{"compound": "Au", "space_group": "Fm-3m", "system": "Cl trapped at a vacancy, vacancies in equilibrium, under 1 bar each of HCl and H2, if no compound forms", "method": "DFT-r2SCAN", "remark": "not checked against measurements", "common logarithm of the equilibrium Cl-to-host atom ratio in solid solution at 100 °C": -30.5, "common logarithm of the equilibrium Cl-to-host atom ratio in solid solution at 400 °C": -18.8, "common logarithm of the equilibrium Cl-to-host atom ratio in solid solution at 800 °C": -13.3}
{"compound": "niobium metal", "space_group": "Im-3m", "system": "Cl_i defect, in equilibrium with Cl2 at 1 bar, compound phases excluded", "method": "r²SCAN+rVV10 on rescaled r²SCAN geometries", "remark": "not checked against measurements", "common logarithm of the equilibrium Cl-to-host atom ratio in solid solution at 100 °C": -12.0, "common logarithm of the equilibrium Cl-to-host atom ratio in solid solution at 400 °C": -8.6, "common logarithm of the equilibrium Cl-to-host atom ratio in solid solution at 800 °C": -7.0}